Computed values

At the HISS level, the (001) surface plane of NbMn₄P₂ (niobium manganese phosphide) [P4₂/mnm, #136] (t_film = 7.2 Å) shows a computed VBM–CBM gap of 0.0 eV.
According to PBEsol, the (010) surface of Rb2CuTaSe4 [Fddd] (17.3 Å film) has a computed VBM–CBM gap of 1.3 eV.
At the vdW-DF-cx level, ZrRu₂Si₂ (zirconium ruthenium silicide) [I4/mmm, #139] shows a computed VBM–CBM gap of 0.0 eV.
According to HSEsol, a nanosheet of PoHgSe₂ [C2/m, #12] (3 layers thick) has a computed VBM–CBM gap of 1.1 eV.
At the vdW-DF-C09 level, the (110) surface plane of Pd-Au-Cu-Sn compound Pd₂Au₃CuSn₆ [C2/m, #12] (t_film = 8.2 Å) shows a computed VBM–CBM gap of 0.0 eV.
At the AM05 level, Heusler HfPd₂Al(110) surface [Fm3̄m, #225] (t_film = 9.0 Å) shows a computed VBM–CBM gap of 0.0 eV. When bulk HfPd2Al (L2_1, Fm-3m) is measured, the band gap is 0 eV (a metal, no gap).
According to mBEEF, a nanosheet of NbMoSe₄ (niobium molybdenum selenide) [C2/m, #12] (2 layers thick) has a computed VBM–CBM gap of 0.0 eV.
At the rVV10 level, Mo₃WSe₈ (molybdenum tungsten selenide) [Imm2, #44] shows a computed VBM–CBM gap of 0.8 eV.
According to vdW-DF, La₆GeTe₅(010) surface [C2/m, #12] (t_film = 20.2 Å) has a computed VBM–CBM gap of 0.0 eV.
At the r2SCAN level, ScAuIn [P-62m] shows a computed VBM–CBM gap of 0.0 eV.
According to HSE06+D3, a nanosheet of Bi₂Sb₄S₃Te₆ [Cm, #8] (2 layers thick) has a computed VBM–CBM gap of 0.8 eV.
At the optPBE-vdW level, the (110) surface plane of Zr-Zn-Al compound Zr₄Zn₃Al [P4/mmm, #123] (t_film = 10.8 Å) shows a computed VBM–CBM gap of 0.0 eV.